1. KAlTe2 in P42/m, -3% biaxial strain in the (001) plane: DFT (r2SCAN) mean electron effective mass 0.69 m_e
2. AgAu3Al4O8 in R-3m: AM05 mean electron effective mass 0.64 m_e
3. Zn2Ba2PSbO in Cm, no. 8: DFT-PBEsol mean electron effective mass 0.23 m_e
4. TiSrN2O8 in C2/c, no. 15, under biaxial strain of -3.6% in the (100) plane: DFT-PBEsol (remark: doubtful) mean electron effective mass 3.96 m_e